Simulation summary

## CaPbSe₂ in P4/mmm
hybrid DFT (HSE06) results
assured electron complexity factor (HSE06): 1.7
assured m*_DOS,e (HSE06): 0.10 m_e
smallest HSE06 direct gap between the first and second conduction bands near the band edge (up to 5 eV): 1.27 eV
larger of the average electron and hole effective masses in HSE06: 0.08 m_e